transition state for diffusion of O into the Si-terminated C49-TiSi2(021) surface, axes a < c < b, the most weakly bound atom of an adsorbed layer of 4.9 O atoms/nm² (4 per cell), with the others left on the surface, between its most stable site up to 2.37 Å deep and that 2.37 to 4.73 Å deep / rev-vdW-DF2 (remark: the real surface would probably be partly covered by its own adatoms) / height of O above the clean surface's top atoms: -5.64 Å / distance from O to the nearest Si: 1.67 Å / distance from O to the nearest Ti: 2.02 Å / distance from O to the nearest other O of the layer: 7.36 Å / Bader charge of O: -1.53 e
alpha-SnO (P4/nmm), N at the O position neighboring an interstitial H atom, charge 0, C1 but nearly Cs symmetry, local vibrational mode: the 4th highest of 4, mainly a stretch of Sn-N / r²SCAN (remark: its lab check passed, but had no case like this; may lie within the host's longitudinal optical band) / isotope shift of the harmonic wavenumber (¹⁵N in place of ¹⁴N at the defect's N): -4.9 cm-1
single Pd adatom at a close-packed step of Ni(100) / RPBE / energy at the step's foot relative to the terrace: -0.293 eV
low-density amorphous InGaZnO4 (5.24 g/cm³), O atom (neighbours Ga at 1.78 Å (which has 4 O), Ga at 1.89 Å (4 O), Zn at 1.93 Å (4 O); 3.51 Å from the defect) at an O vacancy with one H 4.2 Å away (charge -1; as H on metal; the missing O was bonded to 2 In and 1 Zn; the metals nearest to the vacant site are In at 1.6 Å, In at 1.8 Å, Zn at 2.2 Å, Zn at 2.6 Å and In at 3.4 Å) / r²SCAN (remark: not checked against measurements; a learned potential made the glass; metals trap two of the electrons, and in HSE06 such forms are almost never as stable as charge +1; without the cell's charged background, about 0.2 eV higher per unit of positive charge; with the core hole its sign may differ) / initial-state O 1s binding-energy shift (relative to its element's mean in the defect-free film): -0.41 eV / initial-state O 1s binding-energy shift (relative to the same atom without the defect): -0.69 eV